DFT results

When the (110) surface of K3NbO2S2 (space group Fmm2) (17.2 Å film) is calculated with HSE06, the E$_{vac}$ − E$_{VBM}$ is 5.97 eV.
When a (110) thin film of Be1 Sb2 Sn1 (thickness: approx. 11 Å, indexing: ordered cell, substitution: P for outermost Sb) is calculated with PBEsol, the E$_{vac}$ − E$_{VBM}$ is 4.81 eV.
We ran LDA on a (110)-oriented surface of Cu2 S3 Zr1 (space group C2/m) (10.9-Å-thick slab) and found that its E$_{vac}$ − E$_{VBM}$ is 5.66 eV.
When a (010)-oriented surface of ordered Ga$_{0.2}$Al$_{0.8}$P$_{0.2}$As$_{0.8}$ (space group Imm2) (10.0-Å-thick slab) is calculated with LDA, the E$_{vac}$ − E$_{VBM}$ is 5.50 eV.
We ran HSEsol on a sheet of MgSn3O4 (space group C2/m) (1 layer) and found that its E$_{vac}$ − E$_{VBM}$ is 5.61 eV.
We ran PBEsol on a (010)-oriented surface of La1 Mo1 O4 (space group C2/c) (5.7-Å-thick slab) and found that its E$_{vac}$ − E$_{VBM}$ is 3.58 eV.
We ran r2SCAN+D3(BJ) on a two-dimensional crystal of ordered Hf$_{0.5}$Zr$_{0.5}$STe (space group Cm) (1L) and found that its E$_{vac}$ − E$_{VBM}$ is 5.13 eV.
We ran mTASK on a two-dimensional crystal of ordered GaTe$_{0.25}$Se$_{0.25}$S$_{0.5}$ (space group Pm) (3-layer) (remark: doubtful) and found that its E$_{vac}$ − E$_{VBM}$ is 4.78 eV.
When a two-dimensional crystal of ordered In$_{0.25}$Ga$_{0.75}$Se$_{0.75}$S$_{0.25}$ is calculated with vdW-DF3-opt1, the E$_{vac}$ − E$_{VBM}$ is 6.14 eV.
We ran r2SCAN+D3(BJ) on a sheet of TiS2 (space group P63mc) (1 layer) and found that its E$_{vac}$ − E$_{VBM}$ is 6.07 eV.
When a (110)-oriented surface of Nb1 O4 V1 (space group C2/m) (7.3-Å-thick slab) is calculated with r2SCAN+D3(BJ)-ATM, the E$_{vac}$ − E$_{VBM}$ is 4.91 eV.
We ran HSE12s on a (010)-oriented surface of Sc2 Te3 (space group P2$_{1}$/m) (10.1-Å-thick slab) and found that its E$_{vac}$ − E$_{VBM}$ is 5.71 eV.
We ran PBEsol on a (100)-oriented surface of ordered CdS$_{0.4}$Se$_{0.6}$ (space group C2) (18.9-Å-thick slab) and found that its E$_{vac}$ − E$_{VBM}$ is 5.75 eV.
When the (10-10) surface of Ge5Si (space group P-62m) (11.9 Å film, hydrogen-capped) is calculated with PBEsol, the E$_{vac}$ − E$_{VBM}$ is 4.35 eV.
We ran r2SCAN on a (001)-oriented surface of ordered Ga$_{0.2}$Al$_{0.8}$N (space group Immm) (7.2-Å-thick slab) and found that its E$_{vac}$ − E$_{VBM}$ is 4.65 eV.
We ran HLE16 on a (001)-oriented surface of La1 O4 Sb1 (space group C2/c) (6.1-Å-thick slab) and found that its E$_{vac}$ − E$_{VBM}$ is 7.44 eV.